Simulation summary

| formula | system | functional | B dopant offset from the lattice site at q = 0 [angstrom] |
|---|---|---|---|
| 3C-silicon carbide | boron dopant on a silicon site (BSi) | HSE | 0.30 |